Simulation summary

r2SCAN+rVV10 predicts that the reaction Hf(OtBu)4 → C16H35HfO4* + H* (by C-H scission; Hf(OtBu)4 = tetrakis(tert-butoxo)hafnium) at a full inhibitor layer of ethanol (bound by EtOH → C2H5O* + ½ H2; 5.7 per nm²), less one molecule per cell, on clean Ru(0001) surface (1.57 nm² of surface per supercell) (remark: an unconfirmed saddle; the inhibitors move aside, over an unknown barrier) has a C–H distance between the reacting atoms in the transition state of 1.57 angstrom, a H–Ru distance between the reacting atoms in the transition state of 1.69 angstrom and a C–Ru distance between the reacting atoms in the transition state of 2.27 angstrom.
r2SCAN+rVV10 gives the reaction Hf(NMe2)4 → C8H23HfN4* + H* (by C-H scission; Hf(NMe2)4 = tetrakis(dimethylamido)hafnium) at a full inhibitor layer of chlorotrimethylsilane (bound by SiMe3Cl → SiC3H9* + Cl*; 2.0 per nm²), less one molecule per cell, on clean W(110) surface (1.48 nm² of surface per supercell) (remark: an unconfirmed saddle; the inhibitors move aside, over an unknown barrier) a C–H distance between the reacting atoms in the transition state of 1.49 angstrom, a H–W distance between the reacting atoms in the transition state of 1.83 angstrom and a C–W distance between the reacting atoms in the transition state of 2.47 angstrom.
r2SCAN+rVV10 gives the reaction RuCp2 → C10H9Ru* + H* (by C-H scission; RuCp2 = bis(cyclopentadienyl)ruthenium) at a full inhibitor layer of ethanol (bound by EtOH → C2H5O* + ½ H2; 4.7 per nm²), less one molecule per cell, on clean Cu(111) surface (1.48 nm² of surface per supercell) (remark: an unconfirmed saddle; the inhibitors move aside, over an unknown barrier) a C–H distance between the reacting atoms in the transition state of 1.73 angstrom, a H–Cu distance between the reacting atoms in the transition state of 1.54 angstrom and a C–Cu distance between the reacting atoms in the transition state of 2.57 angstrom.
r2SCAN+rVV10 predicts that the reaction Hf(NMe2)4 → C8H23HfN4* + H* (by C-H scission; Hf(NMe2)4 = tetrakis(dimethylamido)hafnium) at a full inhibitor layer of (dimethylamino)trimethylsilane (bound by SiMe3(NMe2) → SiC5H14N* + ½ H2; 2.0 per nm²) on clean Mo(110) surface (1.54 nm² of surface per supercell) (remark: an unconfirmed saddle; the inhibitors move aside, over an unknown barrier) has a C–H distance between the reacting atoms in the transition state of 1.59 angstrom, a H–Mo distance between the reacting atoms in the transition state of 1.86 angstrom and a C–Mo distance between the reacting atoms in the transition state of 2.30 angstrom.